r2SCAN with a full core hole predicts that an O atom (neighbours In at 2.10 Å (which has 5 O), In at 2.17 Å (5 O), In at 2.26 Å (6 O), In at 2.35 Å (6 O); 2.31 Å from the defect) at an O vacancy (charge +2; the missing O was bonded to 2 In and 2 Ga; nearest metals In at 2.3 Å, Ga at 2.5 Å, In at 2.6 Å, Ga at 3.0 Å and Ga at 3.3 Å) in low-density a-InGaZnO$_{4}$ (ρ = 5.53 g/cm³) (smeared by 1 eV, energy axis anchored to the peak position measured for ZnO) (remark: not checked against measurements; a learned potential made the glass) has an O K-edge absorption cross section at the 1st of 2 peaks of 1.14 Mb and an O K-edge XANES peak height (absolute cross section, 2nd of 2 peaks) of 0.71 Mb.
r2SCAN with a full core hole predicts that an O atom (neighbours Ga at 1.90 Å (which has 4 O), Zn at 1.99 Å (5 O), Ga at 2.00 Å (3 O); 2.53 Å from the defect) at an O vacancy (charge 0; the missing O was bonded to 3 Ga; nearest metals Ga at 2.2 Å, Ga at 2.3 Å, Ga at 2.3 Å, Zn at 2.8 Å and Ga at 3.1 Å) in a-In–Ga–Zn–O with cation ratio In:Ga:Zn = 1:4:1 (smeared by 1 eV, energy axis anchored to the peak position measured for ZnO) (remark: not checked against measurements; a learned potential made the glass; includes a lasting rearrangement of the glass) has an O K-edge absorption cross section at the 1st of 3 peaks of 1.42 Mb, an O K-edge XANES peak height (absolute cross section, 2nd of 3 peaks) of 0.66 Mb and a σ$_{peak}$ (O K-edge XAS, peak 3 of 3) of 0.66 Mb.
r2SCAN with half a core hole gives an O atom (neighbours Ga at 1.82 Å (which has 4 O), In at 2.06 Å (5 O), In at 2.12 Å (6 O)) in amorphous InGaO_x (In/Ga = 1/2) (defect-free, melt-quenched sample 6, broadened by 1 eV, energy scale aligned to the experimental peak of ZnO) (remark: not checked against measurements; a learned potential made the glass) an O K-edge absorption cross section at the 1st of 2 peaks of 1.03 Mb and an O K-edge XANES peak height (absolute cross section, 2nd of 2 peaks) of 1.08 Mb.